Calculated properties

- ordered Sr$_{0.5}$Ba$_{0.5}$TiO$_3$ (Fm$\bar{3}$m, No. 225): PBE bulk modulus 167 GPa
- VFeNiB (vanadium iron nickel boride) (I$\bar{4}$, No. 82): PBE largest spin moment on one atom 1.580 μB
- AuTlSe$_2$ (gold thallium selenide) (I$\bar{4}$m2, No. 119): r2SCAN volume 25.9 Å³/atom
- Ga$_2$InN$_3$ (gallium indium nitride) (R3, No. 146), -0.8% uniaxial strain along [0001]: r2SCAN mean transverse strain 0.190 %
- LiScF$_4$ (lithium scandium fluoride) (R$\bar{3}$m, No. 166): SevenNet-l3i5 (machine-learned potential) elastic constant C44 36.68 GPa
- Sc$_3$Al$_2$GaN$_6$ (scandium aluminum gallium nitride) (Pmm2, No. 25): mBJ hole mass (harmonic mean over directions) 0.508 m_e
- ordered Ga$_{0.75}$Al$_{0.25}$N (Pm, No. 6), Pm order with 42% unlike pairs: PW91 (remark: doubtful: it includes the strain energy of another functional's geometry) energy relative to the Pm order with 38% unlike pairs 0.020 meV/atom
- MoS (P63/mmc): optB88-vdW volume 14.9 Å³/atom
- In$_5$ScN$_6$ (indium scandium nitride) (Cm, No. 8): HSE06 computed band gap 1.47 eV
- ordered Ga$_{0.5}$Al$_{0.5}$P (Ima2, No. 46): PET-OMAD-S (machine-learned potential) volume 20.3 Å³/atom
- ordered Cd$_{0.5}$Zn$_{0.5}$Te (R3m, No. 160): Stillinger-Weber (force field) lowest optical phonon at the zone centre (negative if imaginary) 54.02 cm⁻¹
- O$_2$Si (Pccn, No. 56), +3% biaxial strain in the (100) plane, other dimensions held: r2SCAN mean distance to the nearest neighbour 1.630 Å, shortest distance from Si to its first shell of neighbours 1.629 Å, longest distance from Si to its first shell of neighbours 1.635 Å